First-principles data

Calculations on an In dopant on a Ga site in Ca5PdGa2 (Fmmm, #69) (sublattice concentration 1/8) with HSE06 (remark: doubtful: it relaxed to a cell whose proportions differ from the given one's by over 8%) yield a substitution energy E_sub of 0.20 eV.
Calculations on Bi substituting for Se in CuGa2AsSe2 (I-4m2) (1 in 10) with r²SCAN+D4 yield a substitution energy E_sub of 1.98 eV.